DFT (r2SCAN) run on Mo2SbAs3O12 (Pm, No. 6) finished: shear modulus μ = 32 GPa, elastic modulus = 79 GPa
r2SCAN+rVV10 run on Nb5Sb4 (I4/m, No. 87) finished: shear modulus μ = 55 GPa, elastic modulus = 141 GPa
DFT (r2SCAN) run on tetradymite-type Sb2Te2S finished: shear modulus μ = 14 GPa, elastic modulus = 35 GPa
DFT (r2SCAN) run on TlTiSbO6 (P312) finished: shear modulus μ = 58 GPa, elastic modulus = 153 GPa
DFT (r2SCAN) run on NaNbO(P2O7) (P21/c) finished: shear modulus μ = 19 GPa, elastic modulus = 51 GPa
DFT (r2SCAN) run on LaTiTaO6 (Pna21, No. 33) finished: shear modulus μ = 87 GPa, elastic modulus = 225 GPa
r2SCAN+rVV10 run on Y10Ga3Te3 (P-62m, No. 189) finished: shear modulus μ = 42 GPa, elastic modulus = 104 GPa
r2SCAN+rVV10 run on Y3Si2 (P4/mbm) finished: shear modulus μ = 58 GPa, elastic modulus = 141 GPa